Computed values

V2In3 (space group C2/m)
functional: HSE12
lowest optical phonon at the zone centre (negative if imaginary): 70.46 cm⁻¹

hexagonal ZrNiAgAl (space group P6̄m2, hexagonal)
functional: SevenNet-0 (machine-learned potential)
lowest optical phonon at the zone centre (negative if imaginary): 83.10 cm⁻¹